Simulation summary

SiH2Cl2 adsorbed on Ni/Si-terminated NiSi(111) precovered with 1.9 Me-amd per nm², 1.54 nm² cell, Me-amd: N,N'-dimethylacetamidinate by rev-vdW-DF2 (remark: this method missed its lab check on clean surfaces; an adsorbed state may be short-lived; the search may have missed a lower arrangement of the layer) -> adsorption energy ΔE_ads (exothermic negative) -0.57 eV
AlCl surface species on a NiAl(100) slab with aluminum termination by optB88-vdW//rev-vdW-DF2 (remark: the same calculation in rev-vdW-DF2 missed its lab check) -> adsorption energy ΔE_ads (exothermic negative) -2.63 eV, ΔE_f (vs. Al(s), HCl(g), H₂(g)) -2.43 eV
Ru(acac)3 adsorbed on Al-terminated RuAl(100) precovered with 4.3 C2H5 per nm², 1.61 nm² cell, acac: acetylacetonate by optB88-vdW//rev-vdW-DF2 (remark: the same calculation in rev-vdW-DF2 missed its lab check on clean surfaces) -> adsorption energy ΔE_ads (exothermic negative) -1.30 eV, adsorption energy difference from the bare surface (positive if weaker) 2.56 eV
Ru(EtCp)2 adsorbed on hydroxylated hexagonal La2O3(0001), with 10.0 OH per nm², associative (non-dissociative) adsorption at 0.83 nm⁻² by HSE06-D3//r2SCAN+rVV10 (remark: not checked against measurements; one of several forms of this termination; the surface is metastable, as it has a lower form) -> adsorbate binding energy E_b (more negative = stronger binding) -1.24 eV
H₂ adsorbed on Br-precovered Mo(321) with 7.2 Br atoms per nm², simulation cell of 1.11 nm² in the surface plane by r2SCAN+rVV10//rev-vdW-DF2 (remark: the same calculation in rev-vdW-DF2 missed its lab check on clean surfaces) -> adsorption energy ΔE_ads (exothermic negative) -0.34 eV
atomic chlorine adsorbed on the Al-terminated (110) surface of Al₃Ta with 4.3 preadsorbed iodine atoms per nm², simulation cell of 1.4 nm² in the surface plane by rev-vdW-DF2 (remark: this method missed its lab check on clean surfaces) -> adsorption energy ΔE_ads (exothermic negative) -3.25 eV, adsorption energy difference from the bare surface (positive if weaker) 0.65 eV
CO₂ adsorbed on a bare In₀.₅Ga₀.₅As(110) slab, associative (non-dissociative) adsorption at 0.69 nm⁻² by rev-vdW-DF2//r2SCAN+rVV10 (remark: the same calculation in r2SCAN+rVV10 missed its lab check; the alloy is an ordered stand-in) -> adsorbate binding energy E_b (more negative = stronger binding) -0.23 eV
CO on clean monoclinic ZrO₂(001), associative (non-dissociative) adsorption at 0.93 nm⁻² by r2SCAN+rVV10 (remark: the surface is metastable, as it has a lower form; a bond of the surface opens) -> adsorbate binding energy E_b (more negative = stronger binding) -1.37 eV
SiCl₄ on Si-terminated TaSi₂(101̄2) with 6.5 preadsorbed CH₃O per nm², simulation cell of 1.53 nm² in the surface plane by rev-vdW-DF2 (remark: this method missed its lab check on clean surfaces) -> adsorption energy ΔE_ads (exothermic negative) -0.31 eV, adsorption energy difference from the bare surface (positive if weaker) 0.11 eV
CH3 adsorbed on Si-terminated tetragonal MoSi2(112) precovered with 3.6 (Cp) per nm², simulation cell of 1.65 nm² in the surface plane by r2SCAN+rVV10//rev-vdW-DF2 (remark: the same calculation in rev-vdW-DF2 missed its lab check on clean surfaces; the search may have missed a lower arrangement of the layer) -> adsorption energy ΔE_ads (exothermic negative) -2.22 eV
atomic Cl adsorbed on Si-terminated Mo3Si(110) precovered with 5.9 Si per nm², 1.35 nm² cell by rev-vdW-DF2 (remark: this method missed its lab check on clean surfaces) -> adsorption energy ΔE_ads (exothermic negative) -2.92 eV, adsorption energy difference from the bare surface (positive if weaker) 0.43 eV
SiMe3(NHSiMe3) adsorbed on fluorinated rutile TiO2(110), with 5.2 terminal F and 5.2 bridging F per nm², associative (non-dissociative) adsorption at 0.87 nm⁻² by rev-vdW-DF2//r2SCAN+rVV10 (remark: not checked against measurements; its spin isn't that in which it was relaxed; the gap nearly closes, so it's sensitive to the cell and method; depends on the slab's thickness; the surface is metastable, as it has a lower form; at best metastable, as a reacted form is lower in r2SCAN+rVV10) -> adsorbate binding energy E_b (more negative = stronger binding) -0.71 eV
CH₃N(CH₃)CH₂CHNCH₃ surface species on a Ni₂Al₃(101̄1) slab with aluminum termination by optB88-vdW//rev-vdW-DF2 (remark: the same calculation in rev-vdW-DF2 missed its lab check) -> adsorption energy ΔE_ads (exothermic negative) -3.16 eV, reaction energy to form it from the gases CH₄, NH₃ and H₂ 2.77 eV
MeSH adsorbed on Si(111), with one H on each top Si atom, coverage 0.87 per nm², intact by RPBE-D3//r2SCAN+rVV10 (remark: not checked against measurements) -> adsorbate binding energy E_b (more negative = stronger binding) -0.21 eV
CoCp2 adsorbed on bare Al(111), associative (non-dissociative) adsorption at 0.91 nm⁻² by r2SCAN+rVV10 (remark: this method missed its lab check) -> adsorbate binding energy E_b (more negative = stronger binding) -0.72 eV
CH₄ adsorbed on the AlCl-precovered (4.4 nm⁻²), Al/Co-terminated CoAl(110) surface, simulation cell of 0.91 nm² in the surface plane by rev-vdW-DF2 (remark: this method missed its lab check on clean surfaces; the program warned about an electronic state) -> adsorption energy ΔE_ads (exothermic negative) -0.22 eV, adsorption energy difference from the bare surface (positive if weaker) -0.10 eV
CH₃ on Ir(211) in the presence of preadsorbed EtCp (1.6 ligands/nm²), simulation cell of 1.82 nm² in the surface plane by r2SCAN+rVV10//rev-vdW-DF2 (remark: the same calculation in rev-vdW-DF2 missed its lab check on clean surfaces) -> adsorption energy ΔE_ads (exothermic negative) -2.61 eV
PH3 adsorbed on hydroxylated MgO(111), with 13.1 bridging OH per nm², coverage 1.09 per nm², intact by RPBE-D3//r2SCAN+rVV10 (remark: not checked against measurements) -> adsorbate binding energy E_b (more negative = stronger binding) -0.24 eV
NH₃ adsorbed on Rh(211) precovered with 1.7 hfac per nm², 1.78 nm² cell, hfac: hexafluoroacetylacetonate by optB88-vdW//rev-vdW-DF2 (remark: the same calculation in rev-vdW-DF2 missed its lab check on clean surfaces; the layer has a lower arrangement that the search missed; the search may have missed a lower arrangement of the layer) -> adsorption energy ΔE_ads (exothermic negative) -1.69 eV
Ru(CO)₄ adsorbed on Ru(0001) with a precoverage of 7.9 CO nm⁻², simulation cell of 1.02 nm² in the surface plane by r2SCAN+rVV10//rev-vdW-DF2 (remark: the same calculation in rev-vdW-DF2 missed its lab check on clean surfaces; a ligand is bound by another atom than usual) -> adsorption energy ΔE_ads (exothermic negative) -3.95 eV
InMe3 adsorbed on GaN(10-10), with one F on each top Ga and one H on each top N, coverage 1.01 per nm², intact by rev-vdW-DF2//r2SCAN+rVV10 (remark: not checked against measurements; at best metastable, as a reacted form is lower in r2SCAN+rVV10) -> adsorbate binding energy E_b (more negative = stronger binding) -0.69 eV
atomic N adsorbed on chlorinated α-Al2O3(0001), with 5.1 terminal Cl and 5.1 bridging OH per nm², surface concentration 0.73E14 cm-2 by HSE06-D3//r2SCAN+rVV10 (remark: not checked against measurements; at best metastable, as a reacted form is lower in r2SCAN+rVV10) -> adsorbate binding energy E_b (more negative = stronger binding) -0.02 eV, ΔE_ads relative to ½ N₂(g) 4.89 eV
WCl₅ on clean monoclinic HfO₂(001), associative (non-dissociative) adsorption at 0.95 nm⁻² by HSE06-D3//r2SCAN+rVV10 (remark: not checked against measurements; the surface is metastable, as it has a lower form; at best metastable, as a reacted form is lower in r2SCAN+rVV10) -> adsorbate binding energy E_b (more negative = stronger binding) -4.09 eV
W(NtBu)2(NMe2)2 adsorbed on bare bixbyite Y2O3(111), associative (non-dissociative) adsorption at 0.52 nm⁻² by RPBE-D3//r2SCAN+rVV10 (remark: not checked against measurements) -> adsorbate binding energy E_b (more negative = stronger binding) -2.09 eV
SiMe3(NMe2) adsorbed on bare diamond(100), with symmetric dimers (2×1), coverage 0.99 per nm², intact by HSE06-D3//r2SCAN+rVV10 (remark: the same calculation in r2SCAN+rVV10 missed its lab check; at best metastable, as a reacted form is lower in r2SCAN+rVV10) -> adsorbate binding energy E_b (more negative = stronger binding) -0.56 eV
acetylacetone (enol) adsorbed on GaAs(100)-(2×2), ending in As-S pairs, coverage 0.78 per nm², intact by r2SCAN+rVV10 (remark: not checked against measurements) -> adsorbate binding energy E_b (more negative = stronger binding) -0.83 eV
PH3 adsorbed on bare InAs(110), coverage 0.64 per nm², intact by r2SCAN+rVV10 (remark: this method missed its lab check) -> adsorbate binding energy E_b (more negative = stronger binding) -0.70 eV
GaMe3 adsorbed on InP(100)-(2×2), ending in P dimers with one H each, coverage 0.72 per nm², intact by RPBE-D3//r2SCAN+rVV10 (remark: not checked against measurements; at best metastable, as a reacted form is lower in r2SCAN+rVV10) -> adsorbate binding energy E_b (more negative = stronger binding) -0.83 eV
TiI4 adsorbed on Al-terminated γ-TiAl(110) precovered with 17.5 Al per nm², simulation cell of 1.37 nm² in the surface plane by RPBE//rev-vdW-DF2 (remark: the same calculation in rev-vdW-DF2 missed its lab check on clean surfaces; an adsorbed state may be short-lived; it may split as it lands) -> adsorption energy ΔE_ads (exothermic negative) -0.59 eV
W(CO)₆ on θ-TaN(0001) with a full NH layer in place of the next N layer, associative (non-dissociative) adsorption at 1.12 nm⁻² by rev-vdW-DF2 (remark: not checked against measurements; an idealized termination) -> adsorbate binding energy E_b (more negative = stronger binding) -0.36 eV
Cl adatom on Ni-terminated δ-Ni₂Si(100) (b < a < c setting) with 3.8 SiCl nm⁻² preadsorbed, simulation cell of 1.05 nm² in the surface plane by r2SCAN+rVV10//rev-vdW-DF2 (remark: the same calculation in rev-vdW-DF2 missed its lab check on clean surfaces) -> adsorption energy ΔE_ads (exothermic negative) -3.52 eV, adsorption energy difference from the bare surface (positive if weaker) 0.16 eV
Nb(CH3)3Cl2 adsorbed on Si-terminated NbSi2(10-12) precovered with 16.9 Nb per nm², 1.53 nm² cell by r2SCAN+rVV10//rev-vdW-DF2 (remark: the same calculation in rev-vdW-DF2 missed its lab check on clean surfaces; the surface itself rearranges; the layer rearranges into a lower form than its reference; an adsorbed state may be short-lived; it may split as it lands; the layer is metastable) -> adsorption energy ΔE_ads (exothermic negative) -5.35 eV, adsorption energy difference from the bare surface (positive if weaker) -3.67 eV